W (Im-3m), under (110)[001] shear, all other stress components relaxed by r2SCAN meta-GGA => W–W distance for the most elongated W–W neighbor pair under 38.5% shear strain 3.451 Å
solid In(C5H10NOS)(Et)2 (C5H10NOS has SMILES CCN(CC)C(=O)[S-]), molecules joined by long bonds, space group P21/c, 4 formula units per primitive cell by rev-vdW-DF2 (remark: this method missed its lab check on differences between like compounds; this functional's sublimation energies depend on the pseudopotentials) => energy of sublimation in the static-lattice approximation 128.0 kJ/mol, ΔH_sub(298 K) 123.6 kJ/mol, energy required to separate the crystal into isolated molecules frozen at their crystal geometry 159.4 kJ/mol, energy of the gas-phase optimised molecule relative to the isolated molecule in its crystal conformation -31.4 kJ/mol
m-HfO2, Fe_i, charge +2, spin 2, about Ci symmetry, nucleus: O with 4 Hf at 2.17 to 2.24 Å, 3.09 Å from the atom with the most spin, mean of 2 alike by r2SCAN on HSE06 geometries (remark: in a test radical the isotropic part was over 25% off the all-electron value) => isotropic hyperfine interaction with the oxygen-17 nucleus -0.14 MHz, anisotropic ¹⁷O hyperfine coupling constant b (A∥ = a + 2b) -0.48 MHz
Re at the coincidence-site interface formed by Mo(110) and 3C-SiC(111) with Si termination, 1 solute per 0.84 nm², 6:5 surface unit cell match, twist angle 19.5°, SiC strain 2.3% and 0.2% by r2SCAN meta-GGA (remark: not checked against measurements; an idealized interface, with no sites tried inside the SiC) => ΔE_seg for the most stable segregation site, bulk Mo substitutional reference (negative = attractive) -0.20 eV
near-interface Si dangling bond backed by three O, SiO2 on Si0.5Ge0.5(001) strained to Si, 3.6 Å into the amorphous SiO2 from interface 2, total charge 0, reaction: Si• + HCl → Si-Cl + H by HISS + transition-state theory with a kT/h prefactor (remark: one path at one site in one model; an end point may not be fully relaxed; not checked against measurements) => base-10 logarithm of the zero-point-corrected forward rate in s⁻¹ at 125 °C 7.6, base-10 logarithm of the zero-point-corrected forward rate in s⁻¹ at 400 °C 10.0, log10 of the backward rate constant in s⁻¹, including ZPE correction, at 125 °C -0.4, log10 of the backward rate constant in s⁻¹, including ZPE correction, at 400 °C 5.2
V_O in a-In-Ga-Zn-O (In:Ga:Zn = 1:4:1), 174-atom model no. 1, EF = E_CBM, chemical potential from ½O2 by HSE06 hybrid DFT (remark: a learned potential made the glass; not checked against measurements) => E_form (q = +2, most stable site) 2.09 eV
3C-SiC (F-43m), Ru migration by the interstitial mechanism, path: the lowest for long-range travel, charge +2 by DFT (PBEsol) (remark: not checked against measurements) => migration barrier 2.97 eV
amorphous multicomponent oxide with In, Ga and Zn cations in a mole ratio of 1:2:1, Zn atom (neighbours O at 1.91, 1.94, 1.96 and 2.15 Å; nearest metal Ga at 2.90 Å; 3.14 Å from the defect) at an O vacancy (charge +2; the missing O was bonded to 3 Ga; nearest metals Ga at 2.0 Å, Ga at 2.1 Å, Ga at 2.2 Å, Zn at 2.7 Å and Zn at 3.1 Å) by r2SCAN ΔSCF (remark: not checked against measurements; a learned potential made the glass; without the cell's charged background, about 0.2 eV higher per unit of positive charge) => Zn 2p core-level binding energy shift relative to the Zn average in the defect-free film -0.25 eV
initially bare Si(100), with buckled dimers (p(2×2)), after adsorbing 6.8 H per nm², reaction H(g) → H(surface), 1.18 nm² cell by RPBE//r2SCAN+rVV10 (remark: r2SCAN+rVV10 missed its lab check on metals) => mean energy change of the reaction on going from zero to this coverage -3.17 eV
gaseous Si(NsBu2)⁻, triplet, anion of: (di-sec-butylamido)silicon by ωB97X-D3(BJ) (remark: a ground state's spin is unsure) => distance between the silicon and nitrogen atoms 1.818 Å
non-crystalline Si3N4 with areal densities of 4.3 fluorine atoms/nm² and 4.3 NH groups/nm², etch step (*N)2SiF2 + CF4(g) → (*N)SiF3 + *N(CF3) (CF4 breaking the Si-N back bond; once the site has reacted with 1 HF), attack on the 1.72 Å bond of the Si with pre-reaction bonds to F (1.58, 1.58 Å) and N (1.72, 1.74 Å), in a cell of 1.16 nm² by HSE06-D3(BJ)//r2SCAN+rVV10 (remark: one patch of a glass that a learned potential made; one site of one small amorphous model; the surface is metastable, as it has a lower form) => theoretical E_gap (thin slab, incl. surface states, before reaction) 5.04 eV, slab HOMO energy vs. vacuum before the reaction step -6.97 eV, E_LUMO − E_vac of the slab before reaction -1.93 eV, theoretical HOMO–LUMO gap of the thin slab at the transition state, including surface states 1.91 eV
pre-reactive complex for the oxidative addition reaction Ni(PF3)3 + SiH2Cl2 → Ni(SiH2Cl)Cl(PF3)3 in the gas phase, calculated as a singlet by PBE0-D3(BJ)//ωB97X-D3(BJ) (remark: not checked against measurements) => enthalpy at 298 K with respect to the infinitely separated reactants -74.4 kJ/mol
bare Mo(110), reaction Ru(tmm)(CO)3 → C7H5O3Ru* + H* (by C-H scission; Ru(tmm)(CO)3 = tricarbonyl(trimethylenemethane)ruthenium) at a full inhibitor layer of butanethiol (bound by BuSH → C4H9S* + ½ H2; 5.9 per nm²), 1.54 nm² cell, gas at 10 Pa by transition-state theory on r2SCAN+rVV10 (remark: not checked against measurements; from a constrained structure, not a true saddle; the final products' energy is unknown; the inhibitors move aside, over an unknown barrier; with estimated vibrations) => log10 of the net rate per site in s⁻¹ at 150 °C, ignoring competing reactions -40.8, log10 of the net rate per site in s⁻¹ at 250 °C, ignoring competing reactions -33.6, log10 of the net rate per site in s⁻¹ at 350 °C, ignoring competing reactions -28.7
the gas-phase reaction TeH(SMe) → Te + MeSH by transition-state theory on ωB97M(2)//PBE0-D3(BJ) (remark: not checked against measurements; the products need a change of spin) => log10(k∞/s⁻¹) at 200 °C -1.3, log10(k∞/s⁻¹) at 300 °C 1.2, log10(k∞/s⁻¹) at 400 °C 3.0
N_O defect in melt-quenched amorphous InGaZnO4 (quench rate: 3 K/ps), charge -1, as a nitride ion, with N bonded to Ga at 1.95 Å, Zn at 2.08 Å, In at 2.11 Å, In at 2.12 Å by r2SCAN meta-GGA (remark: a learned potential made the glass) => highest harmonic wavenumber of the defect with the host atoms frozen 689 cm⁻¹, AIM charge q(N) of that atom -1.54 e
hydroxylated α-Al2O3(0001) with a bridging OH density of 15.3 nm⁻², band of the Al-O stretch of OH bonded to two Al (mixed with the motion of the slab's own bonds; one mode per cell) at the reacting site after the step O-HfCl3* + H2O → O-HfCl2(OH)* + HCl (earlier: HfCl4 binds at O-H and loses Cl as HCl), computational cell 1.4 nm² in area by rev-vdW-DF2 (remark: such values missed their lab check in r2SCAN+rVV10; the product may have lower forms; less sure, as it couples to atoms that were held) => band position (harmonic approximation) 684 cm⁻¹
Be (P63/mmc), T2 (I3) stacking fault on (0001) by r2SCAN meta-GGA (remark: not checked against measurements) => fault energy per unit area 478 mJ/m², unrelaxed fault energy 487 mJ/m²
gaseous Mo(EtCp)(CO)⁺, triplet, cation of: carbonyl(ethylcyclopentadienyl)molybdenum by B2GP-PLYP-D3(BJ)//ωB97X-D3(BJ) (remark: the singlet is spin-contaminated, so the true gap may differ much) => relative electronic energy of the singlet (triplet = 0) 0.30 eV
GaN(0001) with H2O adsorbed on a quarter of the first-layer Ga atoms and OH on all the others, Cl atom (in Cl3Hf; bonded to Hf; accepting an H bond from O; one of 3 alike) of the adsorbed product of the step O-H* + HfCl4 → O-HfCl3* + HCl, 0.95 nm⁻² coverage by r2SCAN ΔSCF on r2SCAN+rVV10 geometries (remark: its lab check passed, but had no case like this; the slab has an unscreened polarization field; the surface is metastable, as it has a lower form; the slab's own field lowers the top's lines by roughly 0.2 eV against the substrate's; the product may have lower forms) => Cl 2p3/2 XPS binding energy referred to the vacuum level of the surface before adsorption and calibrated to a single measured peak 203.38 eV
one H sitting in an O vacancy of amorphous Ga-Zn oxide having Ga:Zn = 5:1, q = +1, d(H–Ga) = 1.66 Å, 1.77 Å, d_min(H···O) = 2.55 Å by r2SCAN meta-GGA (remark: a learned potential made the glass; this method's wavenumbers just missed their lab check) => highest H vibrational frequency in the harmonic approximation 1693 cm⁻¹, Bader atomic charge of H -0.49 e
gaseous ZrClBr2, name: dibromochlorozirconium by ωB97M-V without VV10//ωB97X-D3(BJ) (remark: not checked against measurements) => mean static electronic polarizability volume α′ 15.0 Å³
Cu (Fm-3m), pair of substitutional Ru and Cl atoms on the Cu sublattice, 108-site supercell, pair separation 4.49 Å, lattice-site separation 4.37 Å, 2 common host neighbors by r2SCAN meta-GGA => d_min(Cl-Cu) 2.53 Å, off-centre shift of chlorine relative to its lattice site 0.12 Å
wurtzite Al0.83Sc0.17N doped with 8.33% Lu on the cation sites, zero pressure, one Al36Sc8Lu4N48 SQS by r2SCAN+rVV10 => volume per cation 22.76 Å³, c/a 1.552, average internal parameter u 0.3908
amorphous indium zinc oxide with an atomic In:Zn ratio of 1:3, Zn atom (bonded to 4 O; 3.50 Å from the defect) at an O vacancy holding one H (charge +1; as H on metal; the missing O was bonded to 1 In and 3 Zn; nearest metals In at 1.9 Å, Zn at 2.0 Å, Zn at 2.0 Å, Zn at 2.3 Å and Zn at 3.4 Å) by r2SCAN meta-GGA (remark: such values missed their lab check; a learned potential made the glass; includes a lasting rearrangement of the glass; the sign means little, as η is near 1) => ⁶⁷Zn NMR quadrupolar coupling parameter C_Q 9.9 MHz, η (EFG) 0.99